{"compound": "Li7Pt", "space_group": "Fm-3m", "system": "biaxially strained by +2% in the (001) plane", "method": "MACE-MPA-0 (machine-learned potential)", "energy relative to the unstrained cell [meV/atom]": 0.346, "mean in-plane stress, positive in tension [GPa]": 0.135}